[rev-vdW-DF2//r²SCAN+rVV10] α-AlF3(01-12) at its sixfold site, reaction Al(Me2amd)2* + F* → Al vacancy + AlF(Me2amd)2(g) (Me2amd = N,N'-dimethylacetamidinate) at a top Al atom (originally bonded to 6 F), 1.92 nm² cell (remark: not checked against measurements; a state may be metastable): desorption energy of the etching product = 4.16 eV
[rev-vdW-DF2//r²SCAN+rVV10] SnF₄ (001) surface, reaction Sn(C2H5)4* → Sn vacancy + Sn(C2H5)4(g) at a top Sn atom (originally bonded to 6 F), simulation cell with a 1.65 nm² cross-section parallel to the surface (remark: not checked against measurements; a ligand is more a radical than an anion; a state is an ion pair, not a neutral adsorbed molecule; a state may be metastable; its electronic state is in doubt): desorption energy of the etching product = 1.14 eV
[rev-vdW-DF2//r²SCAN+rVV10] fluorinated m-HfO₂(1̄11) with 18.3 F/nm², reaction Hf(OiPr)3* + F* → Hf vacancy + HfF(OiPr)3(g) at a top Hf atom (originally bonded to 6 F; already out on the surface, 6.3 Å from its lattice site), surface: rebuilt, cell area: 1.31 nm² (remark: not checked against measurements; includes a rearrangement of the surface; the surface has many rebuilt forms, and lower ones may exist; the surface is metastable, as it has a lower form): desorption energy of the etching product = 2.90 eV